First-principles data

DFT (r2SCAN) gives Pt3Pd4 in #12 a C46 of -6.0 GPa.
DFT (r2SCAN) gives SnGa3 in #63 a 5p orbital population per Sn atom (occupied states) of 2.1 and an occupied Sn 5p band centre relative to E_F of -3.57 eV.
DFT (r2SCAN) predicts that Al4Cu2Ni in #139 has an interband ε_2 at 0.5 eV of 23, an interband ε_2 at 0.75 eV of 9.3, an interband ε_2 at 1 eV of 17, an interband ε_2 at 1.25 eV of 15, an interband ε_2 at 1.5 eV of 15 and an interband ε_2 at 2 eV of 31.
DFT (r2SCAN) gives InPd2La in #51 a ΔH_f of -0.83 eV atom⁻¹.
DFT (r2SCAN) predicts that Zn2Cu3Ca2 in #12 has a real part of the dielectric constant at a wavelength of 633 nm of -9.8 and an imaginary part of the dielectric function at 633 nm of 7.1.
DFT (r2SCAN) gives Ag4NiY5 in #123 an average volume per atom of 22.9 Å³/atom.
DFT (r2SCAN) predicts that NiY2As2 in #194 has a spectral width of the hyperbolic regime of 0.16 eV and an average interband contribution to Im(ε) in the 800–2500 nm range of 13.
r2SCAN+rVV10 predicts that Ag2CeSe3 in #11 has a formation energy relative to the convex hull of 69 meV atom⁻¹, an E_coh of 4.08 eV atom⁻¹ and a mass per unit volume of 6.85 g/cc.